At the optB88-vdW//r2SCAN+rVV10 level, the reaction O-H* + HfCl4 → O-HfCl3* + HCl at a full inhibitor layer of methanethiol (bound by MeSH + OH* → CH3S* + H2O; 3.3 per nm²), less one molecule per cell, on a-HfO2 with a surface OH coverage of 6.7 per nm² (1.19 nm² cell) (remark: not checked against measurements; from a constrained structure, not a true saddle; one patch of a glass that a learned potential made) shows an ETS − E(separated reactants) of -0.59 eV and a ΔETS, inhibited minus uninhibited surface, each at its best site of 0.90 eV.
According to rev-vdW-DF2//r2SCAN+rVV10, the reaction C8H18O3P* + H2O → OctPO3H2 + OH* at a full inhibitor layer of octylphosphonic acid (bound by OctPO3H2 → PC8H18O3* + ½ H2; 5.4 per nm²) on bare Cu(111) (1.48 nm² cell) (remark: r2SCAN+rVV10 missed its lab check on layers' densities and losses; a higher saddle may lie on the way; an unconfirmed saddle; other bonds change too) has an ETS − E(separated reactants) of 0.56 eV.